The (10-11) surface of Ca4ZnSe5 in R3m was studied in r2SCAN, where its surface energy γ equals 0.48 J/m2. Within r2SCAN, Sc2HfO5 in Cmcm is found to have a r2SCAN electronic dielectric constant of 3.88.